First-principles data

Formula & Space group & Functional & Theoretical electronic band gap [eV] \\
\hline
HfZn$_{22}$ & Fd$\bar{3}$m, No. 227 & r²SCAN & 0.00 \\
CaCoCmO$_{4}$ & I4mm, No. 107 & HSE06 & 2.72 \\
Fe$_{4}$O(PO$_{4}$)$_{2}$ & P2$_{1}$/c, No. 14 & HSE06 & 3.18 \\
RaCuScS$_{3}$ & Cmcm, No. 63 & HSE06 & 1.81 \\
Ca$_{2}$MgBiN & P4/mmm, No. 123 & HSE06 & 0.00 \\
ZnNiO(AsO$_{4}$) & Pnma, No. 62 & HSE06 & 1.89 \\
LiGeF$_{3}$ & R$\bar{3}$, No. 148 & HSE06 & 4.50 \\
Y$_{5}$Pa$_{2}$O$_{12}$ & C2/m, No. 12 & HSE06 & 1.67 \\